Computed values

Calculations on a single Zr adatom at a type-A step edge (square microfacet) of Hf(0001) with transition-state theory on RPBE with PBEsol's prefactor (remark: the same calculation in r2SCAN+rVV10 missed its lab check on barriers; the slab's magnetism may be an artefact; the prefactor is assumed, and may be tenfold off) yield a hopping rate per path for step descent at 25 °C of 1.3e-14 s⁻¹, a hopping rate per path for step descent at 100 °C of 2.6e-09 s⁻¹, a hopping rate per path for step descent at 250 °C of 0.0029 s⁻¹ and a hopping rate per path for step descent at 400 °C of 6.5 s⁻¹. With PBE0-D3(BJ)//ωB97X-D3(BJ), we obtain for the product complex of the vapor-phase ligand redistribution RhCl(CO)2 + Ga(CH3)3 → Rh(CH3)(CO)2 + Ga(CH3)2Cl (singlet) (remark: not checked against measurements) a ΔH_298 with respect to the isolated reactants of -143.6 kJ mol⁻¹. Calculations on Ia-3 In2O3 with 9.5×10²⁰ Br atoms/cm³ occupying 2.08% of the O positions (periodic array of neutral dopants, at the undoped r2SCAN lattice, no spin-orbit coupling) with r2SCAN (remark: not checked against measurements) yield a computed Eg (undoped host) of 1.647 eV. Calculations on gaseous AlCl2(NC4H8) (name: dichloro(pyrrolidino)aluminium) with binary-encounter-Bethe (BEB) theory on G0W0 levels//ωB97X-D3(BJ) (remark: not checked against measurements) yield an electron-impact TICS at 10 eV of 0.133 Å², an electron-impact TICS at 12 eV of 0.448 Å², an electron-impact TICS at 15 eV of 3.00 Å², an electron-impact TICS at 20 eV of 8.22 Å², an electron-impact TICS at 30 eV of 15.6 Å² and an electron-impact TICS at 50 eV of 21.4 Å². With r²SCAN+rVV10//rev-vdW-DF2, we obtain for CHCHCHCHCCH* + O* → CHCHCCHCCH* + OH* on Ir(100) (remark: the same calculation in rev-vdW-DF2 missed its lab check) an activation energy relative to the separately adsorbed reactants of 1.27 eV. Calculations on zirconium on the gallium site paired with interstitial oxygen in monoclinic gallia (charge 0, spin 1/2, on the Ga site with 6 O at a mean 2.00 Å, about C1 symmetry, nucleus: O with 2 Ga at 1.86 to 1.92 Å, 1 O at 2.05 Å and 1 Zr at 2.06 Å, 2.05 Å from the atom with the most spin) with DD-PBE0 on HSE06 geometries (remark: this charge is never the stable one) yield an a_iso(¹⁷O) of -52.4 MHz, an axial component of the ¹⁷O hyperfine tensor, (A∥ − A_iso)/2 of -46.0 MHz, a CQ(¹⁷O) of -2.48 MHz and a ∫(ρ↑ − ρ↓) dV over the atom's Voronoi cell of 0.253 electrons. With binary-encounter-Bethe (BEB) theory on Hartree-Fock orbitals with an ωB97M-V threshold, we obtain for gaseous Ni(C2H4) (name: (ethylene)nickel) (remark: not checked against measurements; its ionization threshold is unsure) an electron-impact TICS at 8 eV of 0.258 Å², an electron-impact TICS at 10 eV of 0.783 Å², an electron-impact TICS at 12 eV of 1.29 Å², an electron-impact TICS at 15 eV of 2.26 Å², an electron-impact TICS at 20 eV of 3.90 Å² and an electron-impact TICS at 30 eV of 6.37 Å². Calculations on bromine in an interstitial position in copper (#225) (another low site, Br next to 7 Cu, 1.57 Å from the nearest ideal Cu site) with r2SCAN (remark: rough, from a coarse k-mesh) yield a relaxation volume of 34.5 Å3.